- SiH3N(CH3)2 at Ni-terminated Ni2Si(100) (δ phase, b < a < c axis convention) precovered by 13.4 Si per nm², supercell area of 1.05 nm²: r2SCAN+rVV10//rev-vdW-DF2 (remark: the same calculation in rev-vdW-DF2 missed its lab check on clean surfaces; the surface itself rearranges) adsorbate binding energy (negative = attractive) -1.29 eV
- Hf(NMe2)4 adsorbed on hydroxylated monoclinic ZrO2(-111), with 2.3 terminal OH, 2.3 bridging OH and 2.3 H2O per nm², coverage 0.75 per nm², intact: rev-vdW-DF2//r2SCAN+rVV10 (remark: not checked against measurements; partly dissociated, with a bond stretched by over 18%; at best metastable, as a reacted form is lower in r2SCAN+rVV10; a bond of the surface opens) electronic adsorption energy ΔE_ads, exothermic negative -1.11 eV
- AsH3 bound to hydroxylated monoclinic HfO2(001), areal density of bridging OH 7.6/nm², not dissociated, surface concentration 0.95E14 cm-2: r2SCAN+rVV10 (remark: not checked against measurements) electronic adsorption energy ΔE_ads, exothermic negative -0.48 eV
- Ti(OiPr)4 adsorbed on bare β-Si3N4(0001), not dissociated, surface concentration 0.67E14 cm-2: ωB97M-V//r2SCAN+rVV10 (remark: not checked against measurements; the surface is metastable, as it has a lower form) electronic adsorption energy ΔE_ads, exothermic negative -6.58 eV
- CH2NH on Al-terminated Ni2Al3(10-11): r2SCAN+rVV10//rev-vdW-DF2 (remark: the same calculation in rev-vdW-DF2 missed its lab check) adsorbate binding energy (negative = attractive) -2.80 eV, formation energy referenced to gas-phase CH4, NH3 and H2 -0.12 eV
- Hf(NMe2)4 adsorbed on bare 4H-SiC(11-20), not dissociated, surface concentration 0.93E14 cm-2: rev-vdW-DF2//r2SCAN+rVV10 (remark: the same calculation in r2SCAN+rVV10 missed its lab check; partly dissociated, with a bond stretched by over 18%) electronic adsorption energy ΔE_ads, exothermic negative -5.05 eV
- GaMe3 adsorbed on GaN(10-10), with one OH on each top Ga and one H on each top N, not dissociated, surface concentration 1.01E14 cm-2: HSE06-D3//r2SCAN+rVV10 (remark: not checked against measurements) electronic adsorption energy ΔE_ads, exothermic negative -1.04 eV
- Ta(NtBu)(NEt2)3 adsorbed on bare Si0.5Ge0.5(100), with buckled dimers (p(2×2)), not dissociated, surface concentration 0.41E14 cm-2: rev-vdW-DF2//r2SCAN+rVV10 (remark: the same calculation in r2SCAN+rVV10 missed its lab check; partly dissociated, with a bond stretched by over 18%; one random arrangement of the alloy) electronic adsorption energy ΔE_ads, exothermic negative -2.19 eV
- TaBr5 adsorbate on the Al termination of Al3Ta(110) with an existing CH3 adlayer (7.2 CH3 nm⁻²), supercell area of 1.4 nm²: rev-vdW-DF2 (remark: this method missed its lab check on clean surfaces; an adsorbed state may be short-lived; the layer has a lower arrangement that the search missed) adsorbate binding energy (negative = attractive) -0.47 eV
- NH3* on p-cymene-precovered Ru(10-15) (0.6 cymene/nm²), 1.69 nm² cell, cymene: p-cymene: optB88-vdW//rev-vdW-DF2 (remark: the same calculation in rev-vdW-DF2 missed its lab check on clean surfaces; the search may have missed a lower arrangement of the layer) adsorbate binding energy (negative = attractive) -1.21 eV
- Ir(acac)3 adsorbed on Ir(111) precovered with 3.7 NH per nm², 1.61 nm² cell, acac: acetylacetonate: r2SCAN+rVV10//rev-vdW-DF2 (remark: the same calculation in rev-vdW-DF2 missed its lab check on clean surfaces; the layer has a lower arrangement that the search missed; the search may have missed a lower arrangement of the layer) adsorbate binding energy (negative = attractive) -2.10 eV, coverage-induced change in adsorption energy from the clean surface (positive if weaker) 0.96 eV
- CH4 adsorbate on the Al termination of Al3Ti(110) with an existing CH3 adlayer (8.6 CH3 nm⁻²), supercell area of 1.4 nm²: optB88-vdW//rev-vdW-DF2 (remark: the same calculation in rev-vdW-DF2 missed its lab check on clean surfaces; the surface itself rearranges; the layer rearranges into a lower form than its reference; an adsorbed state may be short-lived; the layer has a lower arrangement that the search missed; the layer is metastable) adsorbate binding energy (negative = attractive) -0.19 eV, coverage-induced change in adsorption energy from the clean surface (positive if weaker) -0.03 eV